DFT results

r2SCAN shifted to the HSE06 gap run on Tb4Si3S12 in P21/c finished: static refractive index n(0) = 2.33, electronic contribution to the dielectric constant = 5.41, index of refraction at 589 nm = 2.43, long-wavelength Δn = 0.027, Δn(589 nm) = 0.035, constringence = 18